Simulation summary

K₂YScS₄ (P2/m, #10) was studied in r2SCAN, where its mean Bader atomic volume of potassium equals 20.7 Å³, its mean Bader atomic volume of yttrium equals 14.3 Å³, its mean Bader atomic volume of scandium equals 10.6 Å³ and its mean Bader atomic volume of sulfur equals 32.4 Å³. Li₃Ca₂NbO₆ (C2/m, #12) was studied in r2SCAN, where its mean Bader atomic volume of lithium equals 3.4 Å³, its mean Bader atomic volume of calcium equals 11.3 Å³, its mean Bader atomic volume of niobium equals 8.8 Å³ and its mean Bader atomic volume of oxygen equals 15.9 Å³. NiPtGa (Pnma, #62) was studied in r2SCAN, where its mean Bader atomic volume of nickel equals 11.2 Å³, its mean Bader atomic volume of platinum equals 17.9 Å³ and its mean Bader atomic volume of gallium equals 10.7 Å³. Fe5Rh2Pt (I4/mmm) was studied in r2SCAN, where its mean Bader atomic volume of iron equals 10.8 Å³, its mean Bader atomic volume of rhodium equals 16.4 Å³ and its mean Bader atomic volume of platinum equals 19.1 Å³. Within r2SCAN+U, CrNbVO₆ (P4₂nm, #102) is found to have a mean Bader atomic volume of chromium of 7.6 Å³, a mean Bader atomic volume of niobium of 8.9 Å³, a mean Bader atomic volume of vanadium of 6.9 Å³ and a mean Bader atomic volume of oxygen of 11.8 Å³. Ti₂CoCu (P4/mmm, #123) was studied in r2SCAN, where its mean Bader atomic volume of titanium equals 10.5 Å³, its mean Bader atomic volume of cobalt equals 17.8 Å³ and its mean Bader atomic volume of copper equals 16.9 Å³. La₂MnIr₃Ge₄ (P4̄m2, #115) was studied in r2SCAN, where its mean Bader atomic volume of lanthanum equals 20.6 Å³, its mean Bader atomic volume of manganese equals 13.7 Å³, its mean Bader atomic volume of iridium equals 23.2 Å³ and its mean Bader atomic volume of germanium equals 16.4 Å³. Within r2SCAN+U+rVV10, K3NiCl6 (P4/mnc) is found to have a mean Bader atomic volume of potassium of 21.9 Å³, a mean Bader atomic volume of nickel of 9.2 Å³ and a mean Bader atomic volume of chlorine of 32.0 Å³. Within r2SCAN+rVV10, Rb2PtAs2S6 (P-3) is found to have a mean Bader atomic volume of rubidium of 27.0 Å³, a mean Bader atomic volume of platinum of 15.8 Å³, a mean Bader atomic volume of arsenic of 18.7 Å³ and a mean Bader atomic volume of sulfur of 27.3 Å³. Pb₃Se₂Br₂ (C2/m, #12) was studied in r2SCAN+rVV10, where its mean Bader atomic volume of lead equals 26.2 Å³, its mean Bader atomic volume of selenium equals 35.2 Å³ and its mean Bader atomic volume of bromine equals 39.6 Å³. Within r2SCAN, CrNi₉Sb₂ (P4/mmm, #123) is found to have a mean Bader atomic volume of chromium of 9.9 Å³, a mean Bader atomic volume of nickel of 11.4 Å³ and a mean Bader atomic volume of antimony of 16.1 Å³. Within r2SCAN, Ce2RuZn4 (P4/nmm) is found to have a mean Bader atomic volume of cerium of 20.9 Å³, a mean Bader atomic volume of ruthenium of 20.7 Å³ and a mean Bader atomic volume of zinc of 17.3 Å³. Li₄YPu₃S₈ (R3̄m, #166) was studied in r2SCAN, where its mean Bader atomic volume of lithium equals 4.0 Å³, its mean Bader atomic volume of yttrium equals 14.3 Å³, its mean Bader atomic volume of plutonium equals 20.0 Å³ and its mean Bader atomic volume of sulfur equals 31.2 Å³. C₃₆H₂₆Cl₂N₂O₈ (P1̄, #2) was studied in r2SCAN+rVV10, where its mean Bader atomic volume of carbon equals 9.7 Å³, its mean Bader atomic volume of hydrogen equals 5.3 Å³, its mean Bader atomic volume of oxygen equals 17.6 Å³, its mean Bader atomic volume of nitrogen equals 13.2 Å³ and its mean Bader atomic volume of chlorine equals 29.6 Å³. Within r2SCAN+rVV10, Tl₄As (P4/nbm, #125) is found to have a mean Bader atomic volume of thallium of 30.3 Å³ and a mean Bader atomic volume of arsenic of 26.9 Å³. Pd₂CuIn₃ (P4/mmm, #123) was studied in r2SCAN, where its mean Bader atomic volume of palladium equals 18.6 Å³, its mean Bader atomic volume of copper equals 14.7 Å³ and its mean Bader atomic volume of indium equals 17.2 Å³. Within r2SCAN, PtZn₂Ga (C2/m, #12) is found to have a mean Bader atomic volume of platinum of 21.4 Å³, a mean Bader atomic volume of zinc of 13.5 Å³ and a mean Bader atomic volume of gallium of 13.7 Å³. BiSeI (Pnma) was studied in r2SCAN+rVV10, where its mean Bader atomic volume of bismuth equals 25.5 Å³, its mean Bader atomic volume of selenium equals 30.5 Å³ and its mean Bader atomic volume of iodine equals 43.1 Å³. Within r2SCAN, FeAu₅ (C2/m, #12) is found to have a mean Bader atomic volume of iron of 11.2 Å³ and a mean Bader atomic volume of gold of 18.1 Å³. SrAu₄Al₄ (I4/m, #87) was studied in r2SCAN, where its mean Bader atomic volume of strontium equals 22.1 Å³, its mean Bader atomic volume of gold equals 33.7 Å³ and its mean Bader atomic volume of aluminum equals 7.3 Å³. TaNb₄W₃ (Pmna, #53) was studied in r2SCAN, where its mean Bader atomic volume of tantalum equals 16.6 Å³, its mean Bader atomic volume of niobium equals 15.5 Å³ and its mean Bader atomic volume of tungsten equals 19.3 Å³. Ce₂VWN₆ (P2₁/c, #14) was studied in r2SCAN, where its mean Bader atomic volume of cerium equals 15.6 Å³, its mean Bader atomic volume of vanadium equals 6.8 Å³, its mean Bader atomic volume of tungsten equals 9.4 Å³ and its mean Bader atomic volume of nitrogen equals 11.5 Å³. KBaLaBr₆ (P3̄1c, #163) was studied in r2SCAN+rVV10, where its mean Bader atomic volume of potassium equals 21.6 Å³, its mean Bader atomic volume of barium equals 29.2 Å³, its mean Bader atomic volume of lanthanum equals 21.7 Å³ and its mean Bader atomic volume of bromine equals 46.1 Å³. Within r2SCAN, Sc₃AlN₂ (P6₃/mmc, #194) is found to have a mean Bader atomic volume of scandium of 10.1 Å³, a mean Bader atomic volume of aluminum of 28.4 Å³ and a mean Bader atomic volume of nitrogen of 14.3 Å³.